Computed values

Mg2Cu5 (space group I4/mmm) / PET-MAD-S 1.6 (machine-learned potential) / G_VRH 34.24 GPa / VRH Young's modulus 90.78 GPa / elastic constant C11 101.8 GPa / elastic constant C12 87.68 GPa / elastic constant C13 75.76 GPa / elastic constant C33 100.4 GPa
WTe2, sheet, +1.6% biaxial strain in its plane / GGA-PBEsol / electron work function 4.54 eV
Ge₃Si (space group #12), -0.8% (100) biaxial strain / GGA-PBEsol / maximum first-shell Ge–neighbour separation r_max 2.453 Å / strain perpendicular to the (100) plane 0.334 %
Mn₂BO₄ (space group #14) / PBE+U / formation enthalpy -2.36 eV atom⁻¹